We ran r2SCAN+rVV10 on Cs₂TlAs₃P₄ (space group Cc) and found that its volume is 32.0 Å³ per atom.

When SrNd₂B₁₅H₂ (space group P4/mmm) is calculated with r2SCAN, the volume is 10.3 Å³ per atom.

We ran r2SCAN on Ni2BeSi (space group Fm-3m) and found that its volume is 9.8 Å³ per atom.

We ran r2SCAN+rVV10 on PbPtSe₃ (space group P2₁/m) and found that its volume is 24.3 Å³ per atom.

We ran r2SCAN+U on MnGeO₄ (space group Cmmm) and found that its volume is 9.3 Å³ per atom.

We ran r2SCAN on Ta₇Ir₆B₈ (space group P6/m) and found that its volume is 11.9 Å³ per atom.

When CaTiWFeCoAs₃ (space group P3m1) is calculated with r2SCAN, the volume is 17.2 Å³ per atom.

When Fe₂Ni (space group P3̄m1) is calculated with r2SCAN, the volume is 11.5 Å³ per atom.

We ran r2SCAN+rVV10 on Sn₅Te₇ (space group C2/m) and found that its volume is 32.5 Å³ per atom.

When Ti₂Ta (space group I4/mmm) is calculated with LDA, the volume is 16.3 Å³ per atom.

We ran r2SCAN on Ti₆Ga₂O (space group Fm3̄m) and found that its volume is 14.7 Å³ per atom.

We ran r2SCAN+rVV10 on AlH₂SICl₂ (space group P2₁) and found that its volume is 23.6 Å³ per atom.

We ran r2SCAN on Ba2CaMg2PbSb3 (space group P-3m1) and found that its volume is 35.3 Å³ per atom.

We ran r2SCAN on BaSrMg₄N₄ (space group P3̄m1) and found that its volume is 15.0 Å³ per atom.

We ran r2SCAN+rVV10 on CuAgAsP3 (space group P-1) and found that its volume is 17.9 Å³ per atom.

When AlV3O9 (space group C2/c) is calculated with r2SCAN+U, the volume is 14.6 Å³ per atom.